Calculated properties

crystal & symmetry & system & functional & remark & result \\
\hline
BSG dielectric containing four boron atoms per 15 silicon atoms (represented by Si$_{30}$B$_{8}$O$_{72}$) & - & reaction B-O + HCl → B-Cl + H-O of one molecule with one B-O bond, at one 1.36 Å bond picked as typical, with the attacked B bonded to 3 O, and the leaving O to 1 B and 1 Si at an angle of 149° to the bond & rev-vdW-DF2 on r2SCAN+rVV10 geometries & not checked against measurements; the glass is a bond-switching model & energy of the unreacted molecule adjacent to the bond vs. the isolated molecule and guest-free glass -0.21 eV \\
a-InGaZnO$_{4}$ model prepared by cooling at 270 K/ps & - & O atom (bonded to 1 Ga and 2 Zn; 3.64 Å from the defect) at interstitial H (charge -1; as a hydroxyl; nearest metals Zn at 2.3 Å, Zn at 2.4 Å, In at 3.0 Å, Ga at 3.0 Å and In at 3.0 Å) & r²SCAN & such values missed their lab check; a learned potential made the glass; metals trap two of the electrons, and in HSE06 such forms are almost never as stable as charge +1 & ¹⁷O quadrupole coupling constant (C_Q) 5.01 MHz; electric-field-gradient (EFG) asymmetry η 0.75 \\
Rh(MeCp)(chd) adsorbed on Rh(211) precovered with 7.9 NH per nm² & - & 1.78 nm² cell, chd: 1,3-cyclohexadiene & r2SCAN+rVV10//rev-vdW-DF2 & the same calculation in rev-vdW-DF2 missed its lab check on clean surfaces; the slab's lower magnetic state isn't used & E$_{ads}$ (negative if bound) -1.25 eV \\
Si(111) with a full monolayer of OH groups in on-top sites & - & band of the rock of CH3 bonded to Si (the 3rd highest in wavenumber of 3 such; one mode per cell) at the reacting site after the step O-H* + SiMe3(NMe2) → O-SiMe3* + HNMe2, 1.2 nm² cell & r2SCAN+rVV10 & not checked against measurements; an idealized termination; the product may have lower forms & out-of-plane IR intensity per cell 0.1 km/mol \\
uncovered (0001) face of ruthenium & - & band of the bend of CH bonded to two C and Ru (the 5th highest in wavenumber of 6 such; one mode per cell) at the reacting site before the step C5H5* → C5H4* + H* (earlier: Cp is adsorbed alone), 1.0 nm² cell & rev-vdW-DF2 & such values missed their lab check in r2SCAN+rVV10 & harmonic normal-mode frequency 862 cm⁻¹ \\
amorphous Ga-Zn-O with Ga:Zn = 1:1 & - & Ga atom (with a share of the trapped electrons; neighbours O at 1.86, 1.93 and 2.02 Å; nearest metal Zn at 2.50 Å; 3.48 Å from the defect) at interstitial H (charge -1; as a hydroxyl; nearest metals Zn at 2.4 Å, Zn at 2.4 Å, Zn at 2.6 Å, Zn at 2.7 Å and Zn at 3.2 Å) & r²SCAN & a learned potential made the glass; metals trap two of the electrons; includes a lasting rearrangement of the glass & Δn$_{s}$ in the atomic sphere relative to the same atom without the defect 0.15 \\
niobium carbide & Fm$\bar{3}$m, No. 225 & F trapped at a vacancy of C & r2SCAN+rVV10 on rescaled r2SCAN geometries & not checked against measurements & log10 of the vacancy-to-host-atom ratio at which half of the fluorine is trapped at 100 °C -55.9; log10 of the vacancy-to-host-atom ratio at which half of the fluorine is trapped at 400 °C -30.6; log10 of the vacancy-to-host-atom ratio at which half of the fluorine is trapped at 800 °C -18.8 \\
vanadium aluminum carbide & P6$_{3}$/mmc, No. 194 & boron interstitial migration, at the highest saddle for diffusion within the (001) plane, B next to 4 Al and 2 V & r²SCAN & - & lower B vibrational frequency ħω normal to the jump path in a rigid host lattice 42 meV; higher vibrational energy ħω of B perpendicular to the migration path (host atoms fixed) 104 meV \\
Si$_{2}$Cl$_{6}$ adsorbed on Ni-terminated δ-Ni$_{2}$Si(100) (axes b < a < c) precovered with 13.4 Si per nm² & - & 1.05 nm² cell & rev-vdW-DF2 & this method missed its lab check on clean surfaces; it binds differently on the clean surface & change in adsorption energy relative to the clean surface (positive = weaker binding) 0.50 eV \\
bare GaP(110) & - & reaction SbH3(g) → SbH2* + H* (dissociative adsorption; SbH2 goes to the Ga atom and H to the P atom) at two bonded surface atoms (bare Ga and bare P), 1.25 nm² cell & r2SCAN+rVV10 & - & length of the newly formed Sb–Ga bond in the product 2.65 angstrom; length of the newly formed H–P bond in the product 1.42 angstrom \\
3C-SiC & F-43m & Au on Si's site, 3C polytype, charge -1, spin 1, about C3v symmetry, nucleus: Si with 4 C at 1.82 to 1.90 Å, 3.06 Å from the atom with the most spin, mean of 3 alike & r2SCAN on HSE06 geometries & the ground state is unsure; the isotropic part lacks core polarization & isotropic hyperfine interaction with the ²⁹Si nucleus -6.07 MHz; silicon-29 dipolar hyperfine coupling constant (A∥ − A$_{iso}$)/2 -0.49 MHz \\
HF attack on an Al(OH)$_{2}$(H$_{2}$O)-NH$_{2}$ cluster representing AlN with Al–N bond rupture in aqueous medium & - & 3 further explicit waters, etchant at 1 mol/L, a path on which the metal first binds the new group & ωB97M-V/C-PCM//B3LYP-D4 & this method missed its lab check; includes the metal's uptake of water; the metal may hold too few waters & free energy of the pre-reaction complex with respect to the isolated reactants at 25 °C -3.2 kJ/mol; Gibbs free energy difference ΔG at 25 °C of transition state 1 (Al-F formation accompanied by H transfer) with respect to the sum of the isolated reactants 16.9 kJ/mol; G(intermediate) − G(separated reactants) at 25 °C (bond intact, new non-aqua ligand on the metal) -42.9 kJ/mol; Gibbs energy of the Al–N cleavage transition state (TS2) at 25 °C measured from the reactants at infinite separation -11.1 kJ/mol; relative free energy of the product complex (PC) at 25 °C, with the sum of the isolated reactants set to zero -59.4 kJ/mol \\
V_O near the SiO$_{2}$/Si(110) interface & - & 0.7 Å into the amorphous SiO2 from interface 1, total charge 0, reaction: Si-Si + H2 → Si-H + H-Si & RPBE & one path at one site in one model; may include a change elsewhere in the stack; not checked against measurements & E$_{a}$,fwd 1.52 eV; reverse barrier 2.16 eV; energy of the final state relative to the initial state -0.63 eV \\
(2×1)-O on W(110), 0.5 ML, threefold hollow adsorption & - & band of the symmetric C-H stretch of CH3 bonded to N (one mode per cell) at the reacting site after the step SiMe3(NMe2) → SiMe3* + NMe2*, 1.1 nm² cell & rev-vdW-DF2 & such values missed their lab check in r2SCAN+rVV10; the product may have lower forms & harmonic normal-mode frequency 2905 cm⁻¹ \\
hydroxylated hexagonal La2O3(0001), with 10.0 OH per nm² & - & O atom (bonded to Mo) of intact adsorbed MoO2Cl2, coverage 0.83 per nm² & PBEsol ΔSCF on r2SCAN+rVV10 geometries & its lab check passed, but had no case like this; one of several forms of this termination; the surface is metastable, as it has a lower form; partly dissociated, with a bond stretched by over 18%; a bond of the surface opens; a little less sure, as it converged slowly & O 1s binding energy (referenced to the vacuum level of the adsorbate-free surface, calibrated to one measured line) 534.35 eV \\
amorphous In-Ga-Zn oxide (In:Ga:Zn = 2:1:3) & - & O atom (neighbours Zn at 1.94 Å (which has 5 O), In at 1.98 Å (6 O), In at 2.03 Å (6 O); 2.8 Å from the defect) at interstitial H (charge -1; as H on metal; nearest metals Ga at 1.6 Å, Zn at 1.9 Å, Zn at 3.1 Å, In at 3.2 Å and In at 3.3 Å) & LAK ΔSCF on r2SCAN geometries & not checked against measurements; a learned potential made the glass; usually not the lowest form at this charge; includes a lasting rearrangement of the glass; without the cell's charged background, about 0.2 eV higher per unit of positive charge & O 1s core-level shift (CLS) from the mean O binding energy in the pristine film -0.72 eV \\
a Ga vacancy near the interface of pseudomorphic Al0.25Ga0.75N on GaN(0001) & - & 3.6 Å into the GaN from interface 1, the Ga face, (0001), of GaN against Al0.25Ga0.75N, at a site bonded to 4 N & HSE06 & one site in one model & net spin magnetic moment in charge state -2 1 Bohr magnetons; shortest N-N distance across the vacancy in charge state -2 3.46 angstrom; maximum on-site spin moment from Hirshfeld partitioning, on N, charge state -2 0.74 Bohr magnetons \\
H_O in a-InMgO (In:Mg = 5:1) & - & charge 0, with H bonded to In at 1.82 Å, In at 1.97 Å, and 2.81 Å from the nearest O & r²SCAN & a learned potential made the glass & H Bader charge -0.45 e \\
rhombohedral antimony telluride & R$\bar{3}$m, No. 166 & Co$_{Sb}$ center & r2SCAN+rVV10 & - & QTAIM charge of the Co atom with the defect in the -1 charge state 0.61 e; QTAIM charge of the Co atom with the defect in the -2 charge state 0.41 e \\
HfZrO4 & Pc & C on O's site next to Sr on Hf's site, polar orthorhombic phase, Hf and Zr in alternate (001) planes, charge -2, on the O site with 2 Hf at 2.12 to 2.24 Å and 2 Zr at 2.15 to 2.26 Å, atom: C with 1 O at 1.56 Å, 2 Zr at 2.10 to 2.32 Å, 1 Hf at 2.11 Å and 1 Sr at 2.54 Å, part of the defect & HSE06 ΔSCF on r2SCAN geometries & such values missed their lab check & C 1s XPS chemical shift vs. C on the O site (q = -2) 2.31 eV \\
tetragonal (P42/nmc) Hf0.5Zr0.5O2 with Ag on 6.25% of the cation sites and compensating vacancies on 4.69% of the O sites & - & stress-free, one quasi-random Hf15Zr15Ag2O61 cell & PBEsol & the same calculation in r2SCAN+rVV10 missed its lab check; the tetragonal cell is distorted, and is tetragonal only on average & energy difference from the polar Pca2_1 phase, E − E(Pca2_1) -17.1 meV per formula unit \\
SiH* on Ir(100) & - & 1.19 nm² cell & optB88-vdW//rev-vdW-DF2 & - & adsorbate formation energy averaged over the layer, 0.8 nm⁻², with chemical potentials set by SiH$_{4}$(g) and H$_{2}$(g) -2.81 eV; adsorbate formation energy averaged over the layer, 2.5 nm⁻², with chemical potentials set by SiH$_{4}$(g) and H$_{2}$(g) -2.85 eV; adsorbate formation energy averaged over the layer, 5.0 nm⁻², with chemical potentials set by SiH$_{4}$(g) and H$_{2}$(g) -2.88 eV; adsorbate formation energy averaged over the layer, 7.6 nm⁻², with chemical potentials set by SiH$_{4}$(g) and H$_{2}$(g) -2.74 eV; adsorbate formation energy averaged over the layer, 8.4 nm⁻², with chemical potentials set by SiH$_{4}$(g) and H$_{2}$(g) -2.60 eV; adsorbate formation energy averaged over the layer, 10.1 nm⁻², with chemical potentials set by SiH$_{4}$(g) and H$_{2}$(g) -2.35 eV \\
H diffusion along the Σ5 (001) twist grain boundary in fcc Cu & - & - & PBEsol & the same calculation in r2SCAN missed its lab check & interstitial H migration energy along [310] 0.28 eV; interstitial H migration energy along [$\bar{1}$30] 0.28 eV \\
amorphous Al2O3 between TaN(001) electrodes & - & O atom (bonded to 3 Al at 1.80 to 1.90 Å; 3.8 Å into the amorphous Al2O3 from the electrode's outer plane) in a stack & r2SCAN ΔSCF & atoms' shifts narrowly missed their lab check; one small model of the interface; the stack has a lower, rebuilt form; the oxide's binding energies are probably too high & O 1s BE (vs. E$_{F}$, calibrated to one measured line) 532.08 eV \\